Simulation summary

formula; space group; system; functional; remark; defect formation energy [eV]
W₃CoB₃ (tungsten cobalt boride); Cmcm, orthorhombic; neutral Co vacancy (V_{Co}), 42-atom cell, chemical potentials of the pure elements; GGA-PBEsol; -; 1.86
SrMg₅ intermetallic; P4/mmm, tetragonal; neutral Mg vacancy (V_{Mg}) (site 2 of 3), supercell size: 54 atoms, chemical potential limit: Mg-rich; PET-MAD-S 1.6 (machine-learned potential); -; 0.76
Sr2MgCu3As4; P-4m2; neutral Cu vacancy (5-fold site), 40-atom cell, from the pure elements; r²SCAN; -; 0.38
Ti₂MoC₂Si; P6̄m2, hexagonal; neutral Ti-on-Si antisite defect (Ti_{Si}) (next to 6 Mo), 48-atom cell, chemical potentials of the pure elements; HSE; doubtful: it includes the strain energy of another functional's geometry; 0.00
Sc₂Ga₂GeO₈; C2/m, monoclinic; neutral Sc vacancy (V_{Sc}), 26-atom cell, chemical potentials of the pure elements; r2SCAN+rVV10; -; 13.26
BiSb5Se6Te3; P1; neutral Se vacancy (site 4 of 6), 30-atom cell, from the pure elements; LAK; doubtful: it includes the strain energy of another functional's geometry; 1.13
IrPt₂Al₃ intermetallic; I4/mmm, tetragonal; neutral Al vacancy (V_{Al}) (next to 4 Al, 2 Ir and 6 Pt), 24-atom cell, chemical potentials of the pure elements; r2SCAN+D3(BJ)+SOC; doubtful: it includes the strain energy of another functional's geometry; 1.88
TiIr₂Cu intermetallic; P4/mmm, tetragonal; neutral Ir vacancy (V_{Ir}), 32-atom cell, chemical potentials of the pure elements; GGA-PBEsol; -; 2.08
GaAl₅As₆ (gallium aluminum arsenide); P2, monoclinic; neutral Al vacancy (V_{Al}) (site 3 of 3), 24-atom cell, chemical potentials of the pure elements; GGA-PBEsol; doubtful: it relaxed to a cell whose proportions differ from the given one's by over 8%; 3.78
LaNi₆Cu₆ intermetallic; C2/m, monoclinic; neutral Cu vacancy (V_{Cu}) (site 3 of 3), 26-atom cell, chemical potentials of the pure elements; HSE; doubtful: it includes the strain energy of another functional's geometry; 0.98
Ca3RhGa3Ge2; P-62m; neutral Ge-on-Ga antisite, 27-atom cell, from the pure elements; PET-OMAD-S (machine-learned potential); -; -0.06
Rh₃CoNi₃Al₇ intermetallic; P1, triclinic; neutral Ni vacancy (V_{Ni}) (next to 8 Al, 2 Co and 4 Rh), 28-atom cell, chemical potentials of the pure elements; AM05; doubtful: it includes the strain energy of another functional's geometry; 1.17
MgPb4Se5; C2/m; neutral Se-on-Pb antisite (site 1 of 2), 30-atom cell, from the pure elements; GGA-PBEsol; doubtful: this method may have relaxed the cell to another structure than the given one; 2.18
ZrIr₂Pd intermetallic; P4/mmm, tetragonal; neutral Ir-on-Zr antisite defect (Ir_{Zr}), 32-atom cell, chemical potentials of the pure elements; r2SCAN+SOC; -; 4.42
W2Re2SSe7; P1; neutral F interstitial, 24-atom cell, from the pure elements; DFT-LDA; doubtful: it includes the strain energy of another functional's geometry; -2.41
TiTaRuAl₅ intermetallic; P4/mmm, tetragonal; neutral H interstitial (Hᵢ), 32-atom cell, chemical potentials of the pure elements; MACE-MPA-0 (machine-learned potential); -; -0.07
Sc₉Al₃N₂ (scandium aluminum nitride); P3̄m1, trigonal; neutral Sc vacancy (V_{Sc}) (13-fold site), 28-atom cell, chemical potentials of the pure elements; HSE; doubtful: it includes the strain energy of another functional's geometry; 1.83
Pb2CdSnTe4; P4mm; neutral Sn-on-Pb antisite (site 2 of 2), 32-atom cell, from the pure elements; GGA-PBEsol; -; 0.11
Pb₃CdSn₃Te₇ (lead cadmium tin telluride); P1, triclinic; neutral Sn vacancy (V_{Sn}) (site 2 of 3), 28-atom cell, chemical potentials of the pure elements; HSE; doubtful: it includes the strain energy of another functional's geometry; 1.32
La₂Ir₃NiP₄ (lanthanum iridium nickel phosphide); P4̄m2, tetragonal; neutral P vacancy (V_{P}) (site 1 of 3), 40-atom cell, chemical potentials of the pure elements; vdW-DF2; doubtful: it includes the strain energy of another functional's geometry; 0.43
ScAgZrS₄ (scandium silver zirconium sulfide); Imma, orthorhombic; neutral S vacancy (V_{S}) (next to 1 Ag, 1 Sc and 2 Zr), 28-atom cell, chemical potentials of the pure elements; PET-OMAD-S (machine-learned potential); -; 3.35
Mg₂TaAlB₈ (magnesium tantalum aluminum boride); P6/mmm, hexagonal; neutral Mg-on-Al antisite defect (Mg_{Al}), 48-atom cell, chemical potentials of the pure elements; vdW-DF-cx; doubtful: it includes the strain energy of another functional's geometry; 0.17
YPd7; Fm-3m; neutral Y vacancy, 32-atom cell, Pd-rich; PET-MAD-S 1.6 (machine-learned potential); -; 0.87
HfZr₃P₄ (hafnium zirconium phosphide); P3m1, trigonal; neutral P vacancy (V_{P}) (site 2 of 4), 32-atom cell, chemical potentials of the pure elements; GGA-PBEsol; -; 3.88
AuAsO₃; C2/m, monoclinic; neutral O vacancy (V_{O}) (2-fold site), 30-atom cell, chemical potentials of the pure elements; GGA-PBEsol; -; 2.83
Ta₂Nb₃C₂N₃; P3m1, trigonal; neutral C interstitial (Cᵢ), 40-atom cell, chemical potentials of the pure elements; r2SCAN+SOC; doubtful; 0.84
MnCoZn₂ intermetallic; P4mm, tetragonal; neutral Co vacancy (V_{Co}), 32-atom cell, chemical potentials of the pure elements; SevenNet-0 (machine-learned potential); -; 0.76
In₄GaAs₅ (indium gallium arsenide); Cm, monoclinic; neutral Ga-on-In antisite defect (Ga_{In}) (site 1 of 4), 30-atom cell, chemical potentials of the pure elements; GGA-PBEsol; -; -0.18
Mn₆B₂Si; Immm, orthorhombic; neutral B vacancy (V_{B}) (10-fold site), 36-atom cell, chemical potentials of the pure elements; r2SCAN+rVV10; doubtful: the cells may be in different spin or electronic states, so their differences needn't come from the stated change; -1.93
InGa₄AlP₆ (indium gallium aluminum phosphide); Pmm2, orthorhombic; neutral Al-on-Ga antisite defect (Al_{Ga}) (site 4 of 4), 24-atom cell, chemical potentials of the pure elements; PET-OMAD-S (machine-learned potential); -; -0.33
ScTeS; Cmcm, orthorhombic; neutral Te-on-Sc antisite defect (Te_{Sc}), 36-atom cell, chemical potentials of the pure elements; optPBE-vdW; doubtful: it includes the strain energy of another functional's geometry; 5.04
LiCa₂RuO₆ (lithium calcium ruthenium oxide); P2₁/c, monoclinic; neutral Li vacancy (V_{Li}), 40-atom cell, chemical potentials of the pure elements; optPBE-vdW; doubtful: it includes the strain energy of another functional's geometry; 4.57